Task: estimate the optB88-vdW on rev-vdW-DF2 geometries result for an ordered monolayer of the phosphonic acid C6H7O3P (R-PO(OH)2 → RPO3* + H2, R = phenyl) on adsorbate-free Cu(111) surface (remark: not checked against measurements; a small difference, which magnifies errors).
Answer: reaction energy per added molecule (on going from 3.64 to 4.55 per nm², negative if favourable) -3.6 eV